Calculated properties

Within rev-vdW-DF2, the transition state for N diffusion into Sc-terminated ScSi(010) (axes c < a < b, 1.7 N atoms/nm², between its most stable site up to 2.15 Å deep and that 2.15 to 4.3 Å deep) is found to have a lower of the two N vibrational frequencies perpendicular to the path (host atoms fixed) of 408 1/cm and a larger of the two nitrogen normal-mode frequencies transverse to the reaction path with the host immobilized of 558 1/cm.
the transition state for N diffusion into Al-terminated Al₃Ta(110) (between the most favorable site in the first 2.15 Å below the surface and the most favorable one 2.15–5 Å down, 1.4 N atoms/nm²) was studied in rev-vdW-DF2, where its lower of the two N vibrational frequencies perpendicular to the path (host atoms fixed) equals 387 1/cm and its larger of the two nitrogen normal-mode frequencies transverse to the reaction path with the host immobilized equals 792 1/cm.